DFT results

| Crystal | Symmetry | Theory | Energy relative to the P4mm ordering with 40% unlike pairs [meV/atom] |
|---|---|---|---|
| YSc2In3N6 | Imm2 | DFT (PBEsol) | -0.384 |